{"compound": "KMoAsO6", "space_group": "P312", "system": "gap: G0W0, wavelength: 589, thickness: 500", "method": "an independent-particle absorption spectrum (r²SCAN, shifted to G0W0's gap)", "calculated blueshift of the optical absorption onset from the electronic band gap [eV]": 0.44, "optical constant n at 589 nm": 2.03, "Δn at 589 nm": 0.213}
{"compound": "Na6Te5", "space_group": "R-3m", "system": "gap: HSE06, wavelength: 589, thickness: 500", "method": "an independent-particle absorption spectrum (r²SCAN, shifted to HSE06's gap)", "calculated blueshift of the optical absorption onset from the electronic band gap [eV]": 0.76, "Δn at 589 nm": 3.902}
{"compound": "ZrSnS4", "space_group": "P-3m1", "system": "gap: HSE06, wavelength: 589, thickness: 500", "method": "an independent-particle absorption spectrum (r²SCAN+rVV10, shifted to HSE06's gap)", "calculated blueshift of the optical absorption onset from the electronic band gap [eV]": 0.74, "optical constant n at 589 nm": 3.11, "Δn at 589 nm": 0.354}
{"compound": "NbSeCl", "space_group": "R3m", "system": "gap: own, wavelength: 589, thickness: 500", "method": "r²SCAN", "calculated blueshift of the optical absorption onset from the electronic band gap [eV]": 0.28, "calculated Kane energy parameter of the lowest vertical band-to-band transition [eV]": 0.66, "polarization anisotropy of the absorption onset [eV]": 0.14, "α at λ = 589 nm [per μm]": 29.41, "theoretical maximum solar cell efficiency for a film 500 nm thick [%]": 24.5, "optical constant n at 589 nm": 4.02}
{"compound": "CaLa2GeBr4", "space_group": "P-3m1", "system": "gap: G0W0, wavelength: 1064, thickness: 500", "method": "an independent-particle absorption spectrum (r²SCAN+rVV10, shifted to G0W0's gap)", "calculated blueshift of the optical absorption onset from the electronic band gap [eV]": 0.11, "polarization anisotropy of the absorption onset [eV]": 0.42, "α at λ = 1064 nm [per μm]": 13.98, "theoretical maximum solar cell efficiency for a film 500 nm thick [%]": 24.0, "optical constant n at 1064 nm": 2.53, "Δn at 1064 nm": 0.090}
{"compound": "CsYCdSe3", "space_group": "Cmcm", "system": "gap: own, wavelength: 589, thickness: 500", "method": "r²SCAN+rVV10", "calculated blueshift of the optical absorption onset from the electronic band gap [eV]": 0.11, "calculated Kane energy parameter of the lowest vertical band-to-band transition [eV]": 1.40, "polarization anisotropy of the absorption onset [eV]": 0.07, "α at λ = 589 nm [per μm]": 0.00, "theoretical maximum solar cell efficiency for a film 500 nm thick [%]": 7.6, "optical constant n at 589 nm": 2.58}
{"compound": "K3AuPo2", "space_group": "R-3c", "system": "gap: own, wavelength: 589, thickness: 500", "method": "r²SCAN+rVV10", "calculated blueshift of the optical absorption onset from the electronic band gap [eV]": 0.39, "calculated Kane energy parameter of the lowest vertical band-to-band transition [eV]": 0.00, "polarization anisotropy of the absorption onset [eV]": 0.31, "α at λ = 589 nm [per μm]": 0.01, "theoretical maximum solar cell efficiency for a film 500 nm thick [%]": 14.4, "optical constant n at 589 nm": 2.79}
{"compound": "ordered CsBr2.25Cl0.75", "space_group": "Pm", "system": "gap: HSE06, wavelength: 589, thickness: 500", "method": "an independent-particle absorption spectrum (r²SCAN+rVV10, shifted to HSE06's gap)", "calculated blueshift of the optical absorption onset from the electronic band gap [eV]": 0.06, "optical constant n at 589 nm": 2.11, "Δn at 589 nm": 0.758}
{"compound": "Hg2B5O9Cl·H2O", "space_group": "P1", "system": "gap: HSE06, wavelength: 532, thickness: 500", "method": "an independent-particle absorption spectrum (PBEsol, shifted to HSE06's gap)", "calculated blueshift of the optical absorption onset from the electronic band gap [eV]": 0.39, "polarization anisotropy of the absorption onset [eV]": 0.26, "α at λ = 532 nm [per μm]": 0.00, "theoretical maximum solar cell efficiency for a film 500 nm thick [%]": 0.0, "optical constant n at 532 nm": 1.90, "Δn at 532 nm": 0.125}
{"compound": "rutile titanium(IV) oxide", "method": "an independent-particle absorption spectrum (r²SCAN, shifted to G0W0's gap)", "calculated blueshift of the optical absorption onset from the electronic band gap [eV]": 0.51}
{"compound": "CdInBr3", "space_group": "Pm-3m", "system": "gap: HSE06, wavelength: 589, thickness: 500", "method": "an independent-particle absorption spectrum (r²SCAN, shifted to HSE06's gap)", "calculated blueshift of the optical absorption onset from the electronic band gap [eV]": 0.75, "optical constant n at 589 nm": 2.21, "Δn at 589 nm": 0.000}
{"compound": "monoclinic NaSbS2", "space_group": "C2/c", "system": "gap: HSE06, wavelength: 589, thickness: 500", "method": "an independent-particle absorption spectrum (r²SCAN+rVV10, shifted to HSE06's gap)", "calculated blueshift of the optical absorption onset from the electronic band gap [eV]": 0.33, "optical constant n at 589 nm": 3.25, "Δn at 589 nm": 0.487}
{"compound": "K2NbO3(OH)", "space_group": "Cm", "system": "gap: HSE06, wavelength: 589, thickness: 500", "method": "an independent-particle absorption spectrum (r²SCAN, shifted to HSE06's gap)", "calculated blueshift of the optical absorption onset from the electronic band gap [eV]": 0.77, "optical constant n at 589 nm": 1.94, "Δn at 589 nm": 0.081}
{"compound": "Ba2ZnO2I2", "space_group": "C2/m", "system": "gap: HSE06, wavelength: 589, thickness: 500", "method": "an independent-particle absorption spectrum (r²SCAN+rVV10, shifted to HSE06's gap)", "calculated blueshift of the optical absorption onset from the electronic band gap [eV]": 0.08, "optical constant n at 589 nm": 2.07, "Δn at 589 nm": 0.066}
{"compound": "SnO (tin(II) oxide)", "space_group": "Cmcm", "system": "gap: HSE06, wavelength: 589, thickness: 500", "lab value": "SnO (P4/nmm): refractive index 2.78 (at 589 nm)", "method": "an independent-particle absorption spectrum (r²SCAN+rVV10, shifted to HSE06's gap)", "calculated blueshift of the optical absorption onset from the electronic band gap [eV]": 0.59, "α at λ = 589 nm [per μm]": 0.00, "theoretical maximum solar cell efficiency for a film 500 nm thick [%]": 8.4, "optical constant n at 589 nm": 2.36, "Δn at 589 nm": 0.217}
{"compound": "BaCaNb4O8", "space_group": "P21/m", "system": "gap: HSE06, wavelength: 589, thickness: 500", "method": "an independent-particle absorption spectrum (r²SCAN, shifted to HSE06's gap)", "calculated blueshift of the optical absorption onset from the electronic band gap [eV]": 0.11, "optical constant n at 589 nm": 3.21, "Δn at 589 nm": 1.406}
{"compound": "In3OBr", "space_group": "R3m", "system": "gap: own, wavelength: 589, thickness: 500", "method": "r²SCAN", "calculated blueshift of the optical absorption onset from the electronic band gap [eV]": 0.03, "calculated Kane energy parameter of the lowest vertical band-to-band transition [eV]": 0.61, "polarization anisotropy of the absorption onset [eV]": 0.38, "α at λ = 589 nm [per μm]": 18.50, "theoretical maximum solar cell efficiency for a film 500 nm thick [%]": 31.8}
{"compound": "LuAgSe2", "space_group": "P-421m", "system": "gap: HSE06, wavelength: 589, thickness: 500", "method": "an independent-particle absorption spectrum (r²SCAN, shifted to HSE06's gap)", "calculated blueshift of the optical absorption onset from the electronic band gap [eV]": 0.54, "polarization anisotropy of the absorption onset [eV]": 0.00, "α at λ = 589 nm [per μm]": 0.00, "theoretical maximum solar cell efficiency for a film 500 nm thick [%]": 10.1, "optical constant n at 589 nm": 3.05, "Δn at 589 nm": 0.052}
{"compound": "Ca2SnO4 (dicalcium stannate)", "space_group": "Pbam", "system": "gap: HSE06, wavelength: 589, thickness: 500", "method": "an independent-particle absorption spectrum (r²SCAN, shifted to HSE06's gap)", "calculated blueshift of the optical absorption onset from the electronic band gap [eV]": 0.18, "polarization anisotropy of the absorption onset [eV]": 0.20, "α at λ = 589 nm [per μm]": 0.00, "theoretical maximum solar cell efficiency for a film 500 nm thick [%]": 0.0, "optical constant n at 589 nm": 1.90, "Δn at 589 nm": 0.035}
{"compound": "ReAlSi", "space_group": "P4/nmm", "system": "gap: HSE06, wavelength: 589, thickness: 500", "method": "an independent-particle absorption spectrum (r²SCAN, shifted to HSE06's gap)", "calculated blueshift of the optical absorption onset from the electronic band gap [eV]": 0.64, "polarization anisotropy of the absorption onset [eV]": 0.37, "α at λ = 589 nm [per μm]": 7.84, "theoretical maximum solar cell efficiency for a film 500 nm thick [%]": 15.3, "optical constant n at 589 nm": 4.41, "Δn at 589 nm": 0.563}
{"compound": "As3Se4I", "space_group": "R3m", "system": "gap: HSE06, wavelength: 589, thickness: 100", "method": "an independent-particle absorption spectrum (PBE+D3, shifted to HSE06's gap)", "calculated blueshift of the optical absorption onset from the electronic band gap [eV]": 0.07, "polarization anisotropy of the absorption onset [eV]": 0.02, "α at λ = 589 nm [per μm]": 59.36, "theoretical maximum solar cell efficiency for a film 100 nm thick [%]": 21.1}
{"compound": "LiMg4AlP4", "space_group": "C2/m", "system": "gap: HSE06, wavelength: 589, thickness: 500", "method": "an independent-particle absorption spectrum (r²SCAN, shifted to HSE06's gap)", "calculated blueshift of the optical absorption onset from the electronic band gap [eV]": 1.24, "optical constant n at 589 nm": 3.15, "Δn at 589 nm": 0.171}
{"compound": "ordered Ge0.875Si0.125AsSe", "space_group": "Fdd2", "system": "gap: HSE06, wavelength: 589, thickness: 500", "method": "an independent-particle absorption spectrum (r²SCAN+rVV10, shifted to HSE06's gap)", "calculated blueshift of the optical absorption onset from the electronic band gap [eV]": 0.15, "optical constant n at 589 nm": 3.36, "Δn at 589 nm": 0.135}
{"compound": "LiTeF5", "space_group": "C2", "system": "gap: HSE06, wavelength: 532, thickness: 500", "method": "an independent-particle absorption spectrum (r²SCAN, shifted to HSE06's gap)", "calculated blueshift of the optical absorption onset from the electronic band gap [eV]": 0.01, "polarization anisotropy of the absorption onset [eV]": 0.03, "α at λ = 532 nm [per μm]": 0.00, "theoretical maximum solar cell efficiency for a film 500 nm thick [%]": 0.0, "Abbe number V_d": 45.3}